{"formula": "amorphous SiO2 surface with an OH density of 4.1 nm⁻²", "case": "pinacolborane adsorbed, 1.45 nm² cell, gas at 10 Pa", "xc": "transition-state theory on ωB97M-V//r2SCAN+rVV10", "remark": "not checked against measurements; one patch of a glass that a learned potential made; the slab has a lower form", "log10 of the equilibrium fractional coverage by the intact molecule, ignoring reactions (250 °C)": -4.1}
{"formula": "Ru(0001) (clean surface)", "case": "dicarbonyl(cyclopentadienyl)cobalt adsorbed on a full inhibitor layer of aniline (bound by aniline → C6H6N* + ½ H2; 1.9 per nm²), 1.57 nm² cell, gas at 10 Pa", "xc": "transition-state theory on optB88-vdW//r2SCAN+rVV10", "remark": "not checked against measurements; with estimated vibrations", "log10 of the equilibrium fractional coverage by the intact molecule, ignoring reactions (250 °C)": 0.0}
{"formula": "amorphous Si3N4 with 4.3 NH2 and 4.3 NH per nm²", "case": "dicarbonyl(cyclopentadienyl)(ethyl)ruthenium adsorbed on a full inhibitor layer of acetylacetone (enol) (bound by Hacac + NH2* → C5H7O2* + NH3; 3.4 per nm²), less one molecule per cell,, 1.16 nm² cell, gas at 10 Pa", "xc": "transition-state theory on optB88-vdW//r2SCAN+rVV10", "remark": "not checked against measurements; one patch of a glass that a learned potential made; the slab has a lower form; with estimated vibrations", "log10 of the equilibrium fractional coverage by the intact molecule, ignoring reactions (250 °C)": -3.9}
{"formula": "W(110) (clean surface)", "case": "tricarbonyl(cycloheptatriene)molybdenum adsorbed on a full inhibitor layer of bis(dimethylamino)dimethylsilane (bound by SiMe2(NMe2)2 → SiC4H12N* + C2H6N*; 1.3 per nm²), 1.48 nm² cell, gas at 10 Pa", "xc": "transition-state theory on optB88-vdW//r2SCAN+rVV10", "remark": "not checked against measurements; it binds more strongly between the inhibitors; with estimated vibrations", "log10 of the equilibrium fractional coverage by the intact molecule, ignoring reactions (250 °C)": -7.8}